The reaction O-[C3H9Si]* + HfCp(OMe)3 → O-Hf(C5H5)(OMe)2* + [C3H9Si]OMe (HfCp(OMe)3 = (cyclopentadienyl)trimethoxohafnium) at a full inhibitor layer of (dimethylamino)trimethylsilane (bound by SiMe3(NMe2) + H* → SiC3H9* + C2H7N; 2.5 per nm²) on amorphous HfO₂ with 6.7 OH per 100 Å² of surface (supercell area 1.19 nm², p_gas = 10 Pa) was studied in transition-state theory on HSE06-D3(BJ)//r2SCAN+rVV10 (remark: not checked against measurements; from a constrained structure, not a true saddle; one patch of a glass that a learned potential made; with estimated vibrations), where its log10(k/s⁻¹) from the adsorbed state at 250 °C equals -6.4.

Within transition-state theory on optB88-vdW//r2SCAN+rVV10, the reaction O-H* + Ru(EtCp)2 → O-Ru(EtCp)* + EtCpH (Ru(EtCp)2 = bis(ethylcyclopentadienyl)ruthenium) at a full inhibitor layer of (dimethylamino)dimethyl(octyl)silane (bound by SiMe2(nOct)(NMe2) + H* → SiC10H23* + C2H7N; 2.8 per nm²) on amorphous SiO2 with 4.1 OH per nm² (1.45 nm² cell, gas at 10 Pa) (remark: not checked against measurements; from a constrained structure, not a true saddle; one patch of a glass that a learned potential made; the slab has a lower form; with estimated vibrations) is found to have a log10(k/s⁻¹) from the adsorbed state at 250 °C of -64.5.

Within transition-state theory on rev-vdW-DF2//r2SCAN+rVV10, the reaction [C6H6N]* + NiCp2 → C5H5* + [C6H6N]Ni(C5H5) (NiCp2 = bis(cyclopentadienyl)nickel) at a full inhibitor layer of aniline (bound by aniline → C6H6N* + ½ H2; 5.4 per nm²) on clean Cu(111) surface (supercell area 1.48 nm², p_gas = 10 Pa) (remark: not checked against measurements; a surface atom is drawn up, over an unknown barrier; from a constrained structure, not a true saddle; with estimated vibrations) is found to have a log10(k/s⁻¹) from the adsorbed state at 250 °C of -14.1.

Within transition-state theory on optB88-vdW//r2SCAN+rVV10, the reaction [C4H9S]* + LaCp3 → C5H5* + [C4H9S]La(C5H5)2 (LaCp3 = tris(cyclopentadienyl)lanthanum) at a full inhibitor layer of butanethiol (bound by BuSH → C4H9S* + ½ H2; 6.1 per nm²) on clean W(110) surface (supercell area 1.48 nm², p_gas = 10 Pa) (remark: not checked against measurements; an inhibitor lifts off the surface, over an unknown barrier; from a constrained structure, not a true saddle; with estimated vibrations) is found to have a log10(k/s⁻¹) from the adsorbed state at 250 °C of -64.9.

The reaction Mn(EtCp)2 → Mn(EtCp)* + EtCp* (Mn(EtCp)2 = bis(ethylcyclopentadienyl)manganese) on clean (100) surface of TiN (supercell area 1.16 nm², p_gas = 10 Pa) was studied in transition-state theory on optB88-vdW//r2SCAN+rVV10 (remark: r2SCAN+rVV10 missed its lab check on sticking probabilities; a higher saddle may lie on the way; a lower path may exist; a structure isn't fully relaxed; crowded by its periodic images; the adsorbed molecule has a nearly broken bond), where its log10(k/s⁻¹) from the adsorbed state at 250 °C equals 13.0.

The reaction [C5H14NSi]* + HfCp2Me2 → Me* + [C5H14NSi]Hf(C5H5)2Me* (HfCp2Me2 = bis(cyclopentadienyl)dimethylhafnium) at a full inhibitor layer of (dimethylamino)trimethylsilane (bound by SiMe3(NMe2) → SiC5H14N* + ½ H2; 1.9 per nm²) on clean Ru(0001) surface (supercell area 1.57 nm², p_gas = 10 Pa) was studied in transition-state theory on optB88-vdW//r2SCAN+rVV10 (remark: not checked against measurements; from a constrained structure, not a true saddle; with estimated vibrations), where its log10(k/s⁻¹) from the adsorbed state at 250 °C equals 1.2.

Within transition-state theory on ωB97M-V//r2SCAN+rVV10, the reaction Ru(cymene)(chd·H)* + H2 → Ru(chd·H)(H2)* + cymene on β-Si3N4(0001) with 6.0 OH and 6.0 NH per nm², carrying the product of O-H* + Ru(cymene)(chd) → O-Ru(cymene)(chd·H)* (supercell area 1.50 nm², p_gas = 10 Pa) (remark: not checked against measurements; a lower path may exist; from a constrained structure, not a true saddle; the slab has a lower form; with estimated vibrations) is found to have a log10(k/s⁻¹) from the adsorbed state at 250 °C of -1.7.